DFT results

| Compound | Space group | System | Theory | Remark | Surface energy [J/m2] |
|---|---|---|---|---|---|
| InCu2Sb | P-6m2, hexagonal | (11-20) surface plane, film 6.3 angstroms in thickness | AM05 | - | 1.0 |
| HfNbC2 | R-3m, rhombohedral | (11-20) surface plane, film 8.0 angstroms in thickness | rev-vdW-DF2 | doubtful: it includes the strain energy of another functional's geometry | 3.6 |